The recoil ejection of Hf from the surface of initially bare amorphous HfO2, then modified (O replaced by 2 F: 0.8 per nm²) (kick along the outward normal to the Hf atom, which has 5 Hf-O and 1 Hf-F bonds to the surface and lies 1.08 Å below the highest atom, 1.19 nm² cell at 0 K, one trajectory after a recoil of 19.77 eV) was studied in r2SCAN molecular dynamics (remark: a learned potential made the glass), where its HfFO2 desorption angle, measured from the normal as it comes clear equals 25 deg, its tangential translational energy of the HfFO2 fragment as it breaks free of the surface equals 0.41 eV, its rotation-vibration kinetic energy of the HfFO2 fragment as it breaks free of the surface equals 1.73 eV, its instantaneous kinetic energy of the substrate atoms as the HfFO2 breaks clear equals 1.44 eV and its maximum displacement magnitude among slab atoms when the HfFO2 has just cleared the surface equals 0.74 Å.
Within r2SCAN molecular dynamics, the recoil ejection of Cl from the surface of (111)-oriented aluminum with 3.6 × 10¹⁴ chlorine atoms/cm² added to its bare surface (0.83 nm² slab at 0 K, outermost Cl with 1 bond to substrate Al, launched at 4.139 eV along the outward normal, single run) is found to have an angle of its flight from the normal (as the fragment of 1 Cl and 1 Al comes clear) of 41 degrees, a kinetic energy of its lateral motion (as the fragment of 1 Cl and 1 Al comes clear) of 0.13 eV, a kinetic energy of its rotation and vibration (as the fragment of 1 Cl and 1 Al comes clear) of 1.07 eV, a kinetic energy of the slab (as the fragment of 1 Cl and 1 Al comes clear) of 0.37 eV and a largest displacement in the slab (as the fragment of 1 Cl and 1 Al comes clear) of 0.56 Å.